At the transition-state theory on HSE06-D3(BJ)//r2SCAN+rVV10 level, the etch step H2O2(g) → H2O (near the surface, with no covalent bond to it) + O (on its neighbour Si and a further Si), with the surface's Si-Si parted (the first reaction of H2O2 near the Si-Si back bond of (*Si)2(*SiH)SiH) on mono-H-terminated Si(100)-(2×1) (one H bonded to each dimer atom) (1.18 nm^2 surface supercell) (remark: r2SCAN+rVV10 missed its lab check on barriers; another bond may react more easily) shows a base-10 logarithm of the forward rate per unoccupied site in s⁻¹, from the gas at 1 Torr, 25 °C of -12.8, a base-10 logarithm of the forward rate per unoccupied site in s⁻¹, from the gas at 1 Torr, 250 °C of -6.4, a base-10 logarithm of the forward rate per unoccupied site in s⁻¹, from the gas at 1 Torr, 600 °C of -2.8, a common logarithm of the elementary-step rate constant in s⁻¹ at 25 °C, referenced to the adsorbed state of -6.5, a common logarithm of the elementary-step rate constant in s⁻¹ at 250 °C, referenced to the adsorbed state of 1.4 and a common logarithm of the elementary-step rate constant in s⁻¹ at 600 °C, referenced to the adsorbed state of 5.6.
At the transition-state theory on r2SCAN+rVV10 level, the etch step (*O)3SiF + ClF3(g) → (*O)2SiF2 + *OClF2 (ClF3 breaking the Si-O back bond) on α-cristobalite SiO₂(101) with a surface fluorine density of 4.9 nm⁻² (supercell cross-section 1.63 nm²) (remark: this method missed its lab check on barriers; a lower path may exist) shows a log10 of the forward rate per vacant site (s⁻¹) from the gas at a reactant partial pressure of 1 Torr and 25 °C of -7.3, a log10 of the forward rate per vacant site (s⁻¹) from the gas at a reactant partial pressure of 1 Torr and 250 °C of -3.9, a log10 of the forward rate per vacant site (s⁻¹) from the gas at a reactant partial pressure of 1 Torr and 600 °C of -1.9, a decadic logarithm of the barrier-crossing rate constant in s⁻¹ from the adsorbed state at 25 °C of -1.8, a decadic logarithm of the barrier-crossing rate constant in s⁻¹ from the adsorbed state at 250 °C of 3.8 and a decadic logarithm of the barrier-crossing rate constant in s⁻¹ from the adsorbed state at 600 °C of 6.7.